[DFT-r2SCAN] CuMgP [P6₃/mmc], substitutional Ga impurity at the Mg site, doped with 25% gallium: density of states within about 0.4 eV of the Fermi level = 0.167 states/eV per atom
[optPBE-vdW] CuIrBa₂O₆ [I4/m] (remark: not the ground state; doubtful: the run may have ended in a false, metastable or unconverged electronic or spin state): density of states within about 0.4 eV of the Fermi level = 0.879 states/eV per atom, largest spin moment on one atom = 0.001 μB